At the DFT (r2SCAN) level, a (311)-oriented cubic Rh3Ga surface in Pm-3m (11.4 Å thick layer) shows a DOS near E_F (about ±0.2 eV) of 1.160 states/eV per atom.
According to DFT (PBEsol), the (100) surface of Pt4ZnAl3 in I4/mmm (10.0 Å film) (remark: doubtful) has a DOS near E_F (about ±0.2 eV) of 0.395 states/eV per atom.
According to DFT (r2SCAN), the (001) surface of Nb2Mo in I4/mmm (4.9 Å film) has a DOS near E_F (about ±0.2 eV) of 0.725 states/eV per atom.
According to DFT (PBEsol), trigonal Mn2ZnO6 in P-31m has a DOS near E_F (about ±0.2 eV) of 0.394 states/eV per atom, a spin polarization near the Fermi level of 100 %, an isotropic shear modulus μ (Hill approximation) of 72.12 GPa, a modulus of elasticity (Hill average) of 188.5 GPa, a c11 of 326.5 GPa and a c12 of 143.2 GPa.
At the hybrid DFT (HSE06) level, tetragonal RhPd3 in I4/mmm shows a DOS near E_F (about ±0.2 eV) of 0.530 states/eV per atom, a spin polarization near the Fermi level of -70.44 % and a maximum local spin moment of 1.552 μB.
According to DFT (PBEsol), a (110)-oriented monoclinic Zr6C3N2 surface in C2/m (4.7 Å thick layer) has a DOS near E_F (about ±0.2 eV) of 0.599 states/eV per atom.
At the hybrid DFT (HSE06) level, a (100)-oriented tetragonal LaMnFeSi2 surface in I-4m2 (5.9 Å thick layer) shows a DOS near E_F (about ±0.2 eV) of 0.395 states/eV per atom, a spin polarization near the Fermi level of 28.29 % and a maximum local spin moment of 3.977 μB.
According to hybrid DFT (HSE06), a (10-11)-oriented rhombohedral Ni2AgSn4 surface in R-3m (10.9 Å thick layer) has a DOS near E_F (about ±0.2 eV) of 0.324 states/eV per atom.
According to DFT (r2SCAN), the (10-10) surface of CaPtGe in P-62m (12.1 Å film) has a DOS near E_F (about ±0.2 eV) of 0.418 states/eV per atom.
At the hybrid DFT (HSE06) level, a slab model of the (110) surface of W3GeSi5 (thickness ≈ 9 Å, Pt substituted for the outermost Ge) shows a DOS near E_F (about ±0.2 eV) of 0.290 states/eV per atom.
At the DFT (r2SCAN) level, the (100) surface of Ca2Pd2Cu in Immm (6.4 Å film) shows a DOS near E_F (about ±0.2 eV) of 0.426 states/eV per atom.
At the DFT (r2SCAN) level, a (110)-oriented tetragonal Y5PdIn4 surface in P4/mmm (9.9 Å thick layer) shows a DOS near E_F (about ±0.2 eV) of 0.676 states/eV per atom.
At the rev-vdW-DF2 level, a slab model of the (100) surface of dititanium carbide (~10 Å thick) shows a DOS near E_F (about ±0.2 eV) of 0.915 states/eV per atom.
According to DFT (r2SCAN), the (100) surface of Ta2WTiC4 in I-4m2 (4.4 Å film) (remark: doubtful) has a DOS near E_F (about ±0.2 eV) of 0.329 states/eV per atom.
At the r2SCAN+rVV10 level, the (100) surface of HfZrSn in P4/nmm (10.2 Å film) shows a DOS near E_F (about ±0.2 eV) of 1.091 states/eV per atom.
According to DFT (r2SCAN), a (110)-oriented tetragonal TaMo8 surface in I4/mmm (13.3 Å thick layer) has a DOS near E_F (about ±0.2 eV) of 0.709 states/eV per atom.